DFT results

NiFe2Zr8 (C2/m, #12) / r²SCAN / mean Bader charge on zirconium atoms 0.76 e / mean Bader charge on iron atoms -2.05 e / mean Bader charge on nickel atoms -1.95 e
TlBaPS4 (P21/m) / r²SCAN+rVV10 / electric field gradient V_zz at Tl -4.11 ×10²¹ V/m² / quadrupole asymmetry parameter for thallium 0.08 / electric field gradient V_zz at Ba -6.17 ×10²¹ V/m² / quadrupole asymmetry parameter for barium 0.02 / magnitude of e²qQ/h at the Ba site 35.2 MHz / highest Ba NQR frequency 17.6 MHz
TaTe2 (P63/mmc) / r²SCAN+rVV10 / net magnetization 0.00 μB/atom
Ag4Sc2YSi4 (Immm, #71) / r²SCAN / density of states at the Fermi level 0.23 per eV per atom